According to SG4, Zn3CdGa2P2N8 [P1, #1] has an orientationally averaged effective hole mass (harmonic average) of 1.049 mₑ.
At the DFT-LDA level, TlCl2Br [Cm, #8] (remark: doubtful) shows an orientationally averaged effective hole mass (harmonic average) of 1.962 mₑ.